Within BLYP, La4PdPSeS (space group P2/m) is found to have a formation energy of -1.7 eV/atom. Within MACE-MPA-0 (machine-learned potential), the (111) surface of Co3Pd (space group Pm-3m) (6.2 Å film) is found to have a surface energy of 1.8 J/m2. Cu substituting for Co (6-fold site) in Co2Al5 (space group P63/mmc) (1 in 8) was studied in AM05, where its density of states within about 0.4 eV of the Fermi level equals 0.307 states/eV per atom. Cd_Ta (3-fold site) in AlTa3C2 MAX phase (1/24 substitution) was studied in DFT-HSE06, where its density of states within about 0.4 eV of the Fermi level equals 0.178 states/eV per atom.